Simulation summary

When As on Zr's site in monoclinic ZrO2 (P21/c) (in its lowest form at each charge) is calculated with HSE06 (remark: not checked against measurements), the ΔE_form at ε_vol = -1.5% (hydrostatic), q = +1, E_F at VBM is -80 meV, the ΔE_form at ε_vol = +1.5% (hydrostatic), q = +1, E_F at VBM is 51 meV, the ΔE_form (-2% biaxial strain, (001) plane, q = +1, E_F at VBM) is -623 meV, the ΔE_form (+2% biaxial strain, (001) plane, q = +1, E_F at VBM) is 337 meV, the change in defect formation energy at -1% strain under uniaxial stress along [100], charge state +1, Fermi level at the VBM is -69 meV and the change in defect formation energy at +1% strain under uniaxial stress along [100], charge state +1, Fermi level at the VBM is 68 meV.

When a F_{O}-Vac_{Mg} pair in B1 MgO (energetically preferred configuration in each charge state) is calculated with HSE06 (remark: the supercell may bias an open shell's anisotropy; not checked against measurements), the formation energy change ΔE_form of the defect in charge state 0 for a -1.5% hydrostatic change in cell volume is 27 meV, the formation energy change ΔE_form of the defect in charge state 0 for a +1.5% hydrostatic change in cell volume is -35 meV, the formation energy shift for q = 0 under -2% in-plane biaxial strain on (001), energetically preferred orientation is -26 meV, the formation energy shift for q = 0 under +2% in-plane biaxial strain on (001), energetically preferred orientation is -161 meV, the E_form(ε = -1%) − E_form(ε = 0), uniaxial σ ∥ [110], q = 0, lowest-energy orientation is -5 meV and the E_form(ε = +1%) − E_form(ε = 0), uniaxial σ ∥ [110], q = 0, lowest-energy orientation is -38 meV.

We ran HSE06 on F on O's site next to Ti on Hf's site in monoclinic HfO2 (P21/c) (in its lowest form at each charge) (remark: the supercell may bias an open shell's anisotropy; not checked against measurements) and found that its formation energy change ΔE_form of the defect in charge state 0 for a -1.5% hydrostatic change in cell volume is -35 meV, its formation energy change ΔE_form of the defect in charge state 0 for a +1.5% hydrostatic change in cell volume is 37 meV, its strain-induced shift in formation energy under -2% in-plane biaxial strain on (001), charge state q = 0 is -93 meV, its strain-induced shift in formation energy under +2% in-plane biaxial strain on (001), charge state q = 0 is 49 meV, its change in defect formation energy at -1% strain under uniaxial stress along [100], charge state 0 is 1 meV and its change in defect formation energy at +1% strain under uniaxial stress along [100], charge state 0 is -2 meV.

When a Sn_{In}-Vac_{Ga} pair in InGaZnO4 (P2/m, #10) (ordered cations, ground-state configuration in each charge state) is calculated with HSE06 (remark: not checked against measurements), the ΔE_form at ε_vol = -1.5% (hydrostatic), q = -2, E_F at VBM is 26 meV, the ΔE_form at ε_vol = +1.5% (hydrostatic), q = -2, E_F at VBM is -62 meV, the ΔE_form (-2% biaxial strain, (001) plane, q = -2, E_F at VBM) is 265 meV, the ΔE_form (+2% biaxial strain, (001) plane, q = -2, E_F at VBM) is -357 meV, the change in defect formation energy at -1% strain under uniaxial stress along [100], charge state -2, Fermi level at the VBM is 15 meV and the change in defect formation energy at +1% strain under uniaxial stress along [100], charge state -2, Fermi level at the VBM is -22 meV.

When the S_{C} defect in 4H-SiC (P6_3mc, #186) (energetically preferred configuration in each charge state) is calculated with HSE06 (remark: not checked against measurements), the ΔE_form at ε_vol = -1.5% (hydrostatic), q = +2, E_F at VBM is 210 meV, the ΔE_form at ε_vol = +1.5% (hydrostatic), q = +2, E_F at VBM is -205 meV, the ΔE_form (-2% biaxial strain, (001) plane, q = +2, E_F at VBM) is 679 meV, the ΔE_form (+2% biaxial strain, (001) plane, q = +2, E_F at VBM) is -311 meV, the strain-induced shift in formation energy for the lowest-energy defect orientation, uniaxial stress along [100], -1% strain, q = +2, E_F = E_VBM is 235 meV and the strain-induced shift in formation energy for the lowest-energy defect orientation, uniaxial stress along [100], +1% strain, q = +2, E_F = E_VBM is -28 meV.

We ran PBEsol on Li on Cu's site in theta-CuAl2 (I4/mcm) (remark: not checked against measurements) and found that its hydrostatic strain-induced shift in formation energy at ΔV/V = -1.5% is 17 meV, its hydrostatic strain-induced shift in formation energy at ΔV/V = +1.5% is -20 meV, its ΔE_f at -2% biaxial strain in the (001) plane is 45 meV, its ΔE_f at +2% biaxial strain in the (001) plane is -61 meV, its change in defect formation energy at -1% strain under uniaxial stress along [100] is 7 meV and its change in defect formation energy at +1% strain under uniaxial stress along [100] is -10 meV.

When C on Si's site next to interstitial C in diamond cubic Si (Fd-3m) (in its lowest form at each charge) is calculated with HSE06 (remark: the spin is unsure), the formation energy change ΔE_form of the defect in charge state 0 for a -1.5% hydrostatic change in cell volume is -63 meV, the formation energy change ΔE_form of the defect in charge state 0 for a +1.5% hydrostatic change in cell volume is 61 meV, the formation energy shift for q = 0 under -2% in-plane biaxial strain on (001), energetically preferred orientation is -464 meV, the formation energy shift for q = 0 under +2% in-plane biaxial strain on (001), energetically preferred orientation is -68 meV, the E_form(ε = -1%) − E_form(ε = 0), uniaxial σ ∥ [110], q = 0, lowest-energy orientation is -107 meV and the E_form(ε = +1%) − E_form(ε = 0), uniaxial σ ∥ [110], q = 0, lowest-energy orientation is -17 meV.

We ran HSE06 on the W_{i} defect in wurtzite GaN (energetically preferred configuration in each charge state) (remark: not checked against measurements) and found that its ΔE_form at ε_vol = -1.5% (hydrostatic), q = +3, E_F at VBM is 396 meV, its ΔE_form at ε_vol = +1.5% (hydrostatic), q = +3, E_F at VBM is -403 meV, its ΔE_form (+2% biaxial strain, (001) plane, q = +3, E_F at VBM) is -574 meV, its strain-induced shift in formation energy for the lowest-energy defect orientation, uniaxial stress along [100], -1% strain, q = +3, E_F = E_VBM is 270 meV and its strain-induced shift in formation energy for the lowest-energy defect orientation, uniaxial stress along [100], +1% strain, q = +3, E_F = E_VBM is -84 meV.

We ran HSE06 on a F_{O}-N_{O} pair in α-Al2O3 (R-3c, #167) (energetically preferred configuration in each charge state) (remark: the supercell may bias an open shell's anisotropy; not checked against measurements) and found that its ΔE_form at ε_vol = -1.5% (hydrostatic), q = +1, E_F at VBM is 97 meV, its ΔE_form at ε_vol = +1.5% (hydrostatic), q = +1, E_F at VBM is -97 meV, its ΔE_form (-2% biaxial strain, (001) plane, q = +1, E_F at VBM) is 249 meV, its ΔE_form (+2% biaxial strain, (001) plane, q = +1, E_F at VBM) is -60 meV, its strain-induced shift in formation energy for the lowest-energy defect orientation, uniaxial stress along [100], -1% strain, q = +1, E_F = E_VBM is 20 meV and its strain-induced shift in formation energy for the lowest-energy defect orientation, uniaxial stress along [100], +1% strain, q = +1, E_F = E_VBM is -56 meV.

We ran PBEsol on the S_{N} defect in rock-salt TiN (remark: not checked against measurements) and found that its hydrostatic strain-induced shift in formation energy at ΔV/V = -1.5% is 301 meV, its hydrostatic strain-induced shift in formation energy at ΔV/V = +1.5% is -294 meV, its ΔE_f at -2% biaxial strain in the (001) plane is 686 meV, its ΔE_f at +2% biaxial strain in the (001) plane is -589 meV, its change in defect formation energy at -1% strain under uniaxial stress along [100] is 139 meV and its change in defect formation energy at +1% strain under uniaxial stress along [100] is -125 meV.

When a H_{i}-O_{i} pair in hexagonal La2O3 (P-3m1, #164) (energetically preferred configuration in each charge state) is calculated with HSE06 (remark: not checked against measurements), the ΔE_form at ε_vol = -1.5% (hydrostatic), q = +1, E_F at VBM is 230 meV, the ΔE_form at ε_vol = +1.5% (hydrostatic), q = +1, E_F at VBM is -224 meV, the ΔE_form (-2% biaxial strain, (001) plane, q = +1, E_F at VBM) is 366 meV, the ΔE_form (+2% biaxial strain, (001) plane, q = +1, E_F at VBM) is -288 meV, the strain-induced shift in formation energy for the lowest-energy defect orientation, uniaxial stress along [100], -1% strain, q = +1, E_F = E_VBM is 31 meV and the strain-induced shift in formation energy for the lowest-energy defect orientation, uniaxial stress along [100], +1% strain, q = +1, E_F = E_VBM is -33 meV.

When the H_{i} defect in cubic InP (F-43m, #216) (energetically preferred configuration in each charge state) is calculated with HSE06, the ΔE_form at ε_vol = -1.5% (hydrostatic), q = -1, E_F at VBM is 5 meV, the change in defect formation energy at -2% biaxial strain in the (001) plane, most favorable orientation, charge state -1, Fermi level at the VBM is -65 meV and the strain-induced shift in formation energy for the lowest-energy defect orientation, uniaxial stress along [110], -1% strain, q = -1, E_F = E_VBM is -59 meV.

We ran HSE06 on a Cu_{Zn}-F_{O} pair in B4 ZnO (energetically preferred configuration in each charge state) (remark: not checked against measurements) and found that its formation energy change ΔE_form of the defect in charge state 0 for a -1.5% hydrostatic change in cell volume is 78 meV, its formation energy change ΔE_form of the defect in charge state 0 for a +1.5% hydrostatic change in cell volume is -82 meV, its strain-induced shift in formation energy under +2% in-plane biaxial strain on (001), charge state q = 0 is -182 meV, its E_form(ε = -1%) − E_form(ε = 0), uniaxial σ ∥ [100], q = 0, lowest-energy orientation is 21 meV and its E_form(ε = +1%) − E_form(ε = 0), uniaxial σ ∥ [100], q = 0, lowest-energy orientation is -25 meV.

When the Re_{Ga} defect in β-Ga2O3 (C2/m, #12) (energetically preferred configuration in each charge state) is calculated with HSE06 (remark: the supercell may bias an open shell's anisotropy; not checked against measurements), the ΔE_form at ε_vol = -1.5% (hydrostatic), q = +2, E_F at VBM is 76 meV, the ΔE_form at ε_vol = +1.5% (hydrostatic), q = +2, E_F at VBM is -76 meV, the ΔE_form (-2% biaxial strain, (001) plane, q = +2, E_F at VBM) is 105 meV, the ΔE_form (+2% biaxial strain, (001) plane, q = +2, E_F at VBM) is 58 meV, the change in defect formation energy at -1% strain under uniaxial stress along [100], charge state +2, Fermi level at the VBM is -13 meV and the change in defect formation energy at +1% strain under uniaxial stress along [100], charge state +2, Fermi level at the VBM is 15 meV.

When Hg on In's site in bixbyite In2O3 (Ia-3) (in its lowest form at each charge) is calculated with HSE06 (remark: not checked against measurements), the ΔE_form at ε_vol = -1.5% (hydrostatic), q = +1, E_F at VBM is 59 meV, the ΔE_form at ε_vol = +1.5% (hydrostatic), q = +1, E_F at VBM is -62 meV, the change in defect formation energy at -2% biaxial strain in the (001) plane, most favorable orientation, charge state +1, Fermi level at the VBM is 86 meV, the change in defect formation energy at +2% biaxial strain in the (001) plane, most favorable orientation, charge state +1, Fermi level at the VBM is -113 meV, the strain-induced shift in formation energy for the lowest-energy defect orientation, uniaxial stress along [110], -1% strain, q = +1, E_F = E_VBM is -54 meV and the strain-induced shift in formation energy for the lowest-energy defect orientation, uniaxial stress along [110], +1% strain, q = +1, E_F = E_VBM is -79 meV.

We ran PBEsol on S on N's site in rock-salt ZrN (Fm-3m) (remark: not checked against measurements) and found that its hydrostatic strain-induced shift in formation energy at ΔV/V = -1.5% is 271 meV, its hydrostatic strain-induced shift in formation energy at ΔV/V = +1.5% is -265 meV, its ΔE_f at -2% biaxial strain in the (001) plane is 622 meV, its ΔE_f at +2% biaxial strain in the (001) plane is -531 meV, its change in defect formation energy at -1% strain under uniaxial stress along [100] is 127 meV and its change in defect formation energy at +1% strain under uniaxial stress along [100] is -115 meV.